Calculated properties

wurtzite-stannite copper zinc silicon selenide; MPB, on r²SCAN+rVV10 with the gap of HSE06; lower wavelength bound of a waveguide's anomalous-dispersion regime: 836 nm
Ba3Ge2Sb4 (space group P21/c); DFT (r2SCAN); r2SCAN electronic dielectric constant: 12.06
Ba3OTe2 (space group P4/nmm); DFT (r2SCAN); density: 5.19 g cm⁻³; E_compound − E_competing phases: 8 meV/atom; atomisation energy per atom: 4.61 eV/atom
Pd2BiTe (space group P-6m2); r²SCAN+rVV10; atomic volume: 21.9 Å³ per atom
RuSn (space group P213); DFT (r2SCAN); maximum directional lattice thermal conductivity at 300 K from the Boltzmann transport equation with r2SCAN: 5.02 W m-1 K-1; κ_L(isotopically pure)/κ_L(natural) − 1 (r2SCAN, 300 K): 2.8 %
Co3Al2B2 (space group Cmmm); DFT (r2SCAN); shear modulus: 124 GPa; modulus of elasticity in tension: 310 GPa
CuAsSe2 (space group Pnma); the Wannier-Mott model (on r²SCAN's masses and permittivity); exciton binding energy in the hydrogenic Wannier model: 0.010 eV; Wannier-Mott exciton radius: 43.6 Å
Ca2Ni3Si5 (space group Ibam); DFT (r2SCAN); density: 4.35 g cm⁻³; E_compound − E_competing phases: -1 meV/atom; atomisation energy per atom: 4.74 eV/atom; Fermi-level density of states: 0.33 per eV per atom
oP10-chromium tetraboride; DFT (r2SCAN); energy width of the hyperbolic regime: 0.00 eV; chroma in the L*a*b* color space: 6; L*: 72; CIE a*: 3; b* value: -5; plasma energy (minimum over polarisation directions): 1.28 eV
AgC3N4H2 (space group Pna21); DFT (r2SCAN); bulk modulus: 20 GPa
Ga2SbAs (space group I-42d), gap: HSE06, wavelength: 589, thickness: 500; r²SCAN with independent particles and HSE06's gap, where absorption reaches 1 per μm; absorption onset (α = 1 μm⁻¹): 1.27 eV
SrAu2S2 (space group I41/amd); DFT (r2SCAN); a-axis lattice thermal conductivity at 300 K (r2SCAN, phonon BTE): 1.92 W m-1 K-1; lattice contribution to the thermal conductivity along b at 300 K (Boltzmann transport, r2SCAN meta-GGA): 1.92 W m-1 K-1; c-axis lattice thermal conductivity at 300 K from the Boltzmann transport equation with r2SCAN: 1.37 W m-1 K-1; phonon mean free path at which the normalized cumulative κ_L reaches 0.5 (BTE with r2SCAN, T = 300 K): 14.7 nm; isotopically pure average lattice thermal conductivity at 300 K (r2SCAN, BTE): 1.74 W m-1 K-1; 4-phonon to total scattering rate ratio for heat-carrying modes (phonon BTE, r2SCAN, 300 K): 24.9 %